DFT results

| Compound | Space group | Case | Theory | Remark | ²⁹Si isotropic hyperfine coupling constant [MHz] | ²⁹Si anisotropic hyperfine parameter b (with A∥ = a + 2b) [MHz] |
|---|---|---|---|---|---|---|
| alpha-quartz SiO2 | P3_221, trigonal | Re(Si) center, charge +2, spin 1/2, about C2 symmetry, nucleus: Si with 4 O at 1.58 to 1.73 Å, 3.28 Å from the atom with the most spin, mean of 2 alike | r²SCAN on HSE06 geometries | the isotropic part lacks core polarization | -4.72 | -1.01 |